Computed values

* RhAuCuZn (No. 216), neutral point defect Au_{Cu}, 32 atoms per supercell, pure elements as reference: hybrid DFT (HSE06) (remark: doubtful: it includes the strain energy of another functional's geometry) formation enthalpy 0.80 eV
* Sr₃In₇Ga₄ (No. 2), point defect Hg_{In} (5-fold site), 1/14 substitution: HISS density of states within about 0.4 eV of the Fermi energy 0.305 states/eV per atom
* Ta₂Sn₃SSe₉ (No. 1), neutral point defect V_{Se} (site 5 of 9), periodic cell with 30 atoms: HSE06+D3(BJ) theoretical largest Eg near the Fermi energy 0.617 eV, theoretical energy gap between occupied and unoccupied states 0.000 eV
* RaCuB₂O₅ (No. 5), point defect Al_{Cu}, with 20% aluminum: DFT (r2SCAN) total spin moment ms of the cell 3 Bohr magnetons, highest spin moment of any atom 0.609 Bohr magnetons
* TlI₃ (thallium(I) triiodide) (No. 62): hybrid DFT (HSE06) theoretical band-gap energy 2.60 eV
* Pd₃AuP₈ (No. 148), neutral point defect Au_{Pd}, 24 atoms per supercell, pure elements as reference: PET-OMAD-S (machine-learned potential) formation enthalpy 1.21 eV
* NaSr₂Ta₃O₉ (No. 164), neutral point defect Na_{Ta} (site 2 of 2), periodic cell with 30 atoms: DFT (PBEsol) density of states within about 0.4 eV of the Fermi energy 0.000 states/eV per atom
* Cd₅OS₄ (No. 119): DD-r2SCANH theoretical largest Eg near the Fermi energy 2.166 eV, theoretical energy gap between occupied and unoccupied states 2.166 eV